Crystal  Symmetry  System  Theory  Result
cubic strontium molybdate(IV)  -  -  r²SCAN  spectrally averaged (700–1350 nm) volume-normalised absorption of a small nanosphere in water 10.3 μm² per μm³; spectrally averaged (400–700 nm) volume-normalised absorption of a small nanosphere in water 37.3 μm² per μm³
Na3AgGaVO4  R3m  wavelength: 633, thickness: 10  r²SCAN  spectrally averaged (700–1350 nm) volume-normalised absorption of a small nanosphere in water 16.6 μm² per μm³; imaginary part of the interband dielectric function averaged over 800–2500 nm 2.2
Mg₃TiO₄  #221  -  r²SCAN  spectrally averaged (700–1350 nm) volume-normalised absorption of a small nanosphere in water 17.8 μm² per μm³; spectrally averaged (400–700 nm) volume-normalised absorption of a small nanosphere in water 14.0 μm² per μm³